DFT results

We ran r2SCAN shifted to the HSE06 gap on Li₂NbP₂O₈ (No. 58) and found that its zero-frequency electronic refractive index is 1.70, its ε∞ is 2.89, its index of refraction at 589 nm is 1.76, its zero-frequency electronic birefringence Δn(0) is 0.029, its optical anisotropy Δn (589 nm) is 0.036 and its direct optical absorption onset E_onset at 1 μm⁻¹ is 2.31 eV.
We ran r2SCAN+rVV10 on C₁₀H₁₂N₂O₅ (No. 4) and found that its hole effective mass along [010] is 2.5 m_e, its hole effective mass mh* at 4° from [100] is 5.1 m_e and its hole mass 4° off the ab-plane normal is 25 m_e.
When CuFe2InSe4 (I-42m) is calculated with r²SCAN, the B/G is 2.99, the longitudinal sound velocity is 4.06 km s⁻¹, the transverse sound velocity is 1.95 km s⁻¹, the mean sound velocity vm is 2.19 km s⁻¹, the Debye temperature θD is 228 K and the minimal lattice thermal conductivity (k_min) is 0.54 W/m-K.
When C₁₁H₂₂N₂S₄ (No. 4) is calculated with r2SCAN+rVV10, the average partial charge on carbon by Bader partitioning is 0.12 e, the average partial charge on hydrogen by Bader partitioning is 0.04 e, the average partial charge on nitrogen by Bader partitioning is -1.25 e and the average partial charge on sulfur by Bader partitioning is 0.07 e.
When SnRh₈Y₃ (No. 160) is calculated with r²SCAN, the imaginary part of the dielectric constant due to interband transitions at 0.5 eV is 96, the imaginary part of the dielectric constant due to interband transitions at 0.75 eV is 69, the imaginary part of the dielectric constant due to interband transitions at 1 eV is 57, the imaginary part of the dielectric constant due to interband transitions at 1.25 eV is 45, the imaginary part of the dielectric constant due to interband transitions at 1.5 eV is 50 and the imaginary part of the dielectric constant due to interband transitions at 2 eV is 26.
When Zr2Rh (Pnma) is calculated with r²SCAN, the unscreened free-electron (Drude) plasma energy is 3.17 eV, the lowest unscreened intraband plasma energy over electric-field directions is 2.49 eV, the ħω of the lowest plasmon is 14.30 eV, the absorptance averaged over the solar spectrum in the opaque limit is 45 %, the daylight transmission at 10 nm thickness is 25 % and the width of the hyperbolic frequency range is 0.00 eV.
When FeNa₃H₇ (No. 136) is calculated with r²SCAN, the electron effective mass is 1.10 m_e.
When CrKRb₂I₆ (No. 148) is calculated with r2SCAN+U+rVV10, the mean atoms-in-molecules (AIM) basin volume for Rb is 32.1 Å^3, the mean atoms-in-molecules (AIM) basin volume for K is 21.6 Å^3, the mean atoms-in-molecules (AIM) basin volume for Cr is 11.8 Å^3 and the mean atoms-in-molecules (AIM) basin volume for I is 52.9 Å^3.
We ran r²SCAN on SnLaGe₂ (No. 123) and found that its resistivity–mean free path product along the worst axis is 11.3 ×10⁻¹⁶ Ω m².
We ran r2SCAN+rVV10 on Ba₂SbO₂SI (No. 11) and found that its hole mass 10° off [101̄] is 1.0 m_e, its hole mass 8° off [101] is 3.3 m_e and its hole effective mass along [010] is 5.3 m_e.
When LaPd4Si2 (P42/mnm) is calculated with r²SCAN, the L* (CIELAB colour) is 78, the a* value is 1, the CIE b* is 2 and the colour coordinate C* (CIELAB) is 2.
We ran r²SCAN on Ta₂La₂BaN₆ (No. 139) and found that its elastic stiffness C11 is 234 GPa, its elastic stiffness C12 is 129 GPa, its elastic stiffness C13 is 74.7 GPa, its elastic stiffness C33 is 208 GPa, its elastic stiffness C44 is 62.0 GPa and its elastic stiffness C66 is 125 GPa.